Computed values

InGaZnO4 (space group P2/m), Li on Zn's site next to Mg on Zn's site, Ga and Zn ordered in rows, charge -1, atom: Li with 5 O at 1.95 to 2.45 Å, part of the defect
functional: PBEsol ΔSCF on r2SCAN geometries
remark: such values missed their lab check, which had only other elements
Li 1s core-level binding energy shift relative to substitutional Li on the Zn site in charge state -1: 0.02 eV

diamond cubic Si (space group Fd-3m), interstitial Li next to interstitial O, charge +1, atom: Li with 1 O at 1.87 Å and 7 Si at 2.49 to 2.84 Å, part of the defect
functional: r2SCAN ΔSCF
remark: such values missed their lab check, which had only other elements; one k-point can split like atoms by about 0.3 eV
Li 1s core-level binding energy shift relative to interstitial Li in charge state +1: 0.05 eV
Li 1s initial-state CLS vs. Li_i (q = +1): -0.24 eV
final-state component of the Li 1s CLS (vs. Li_i with q = +1): 0.29 eV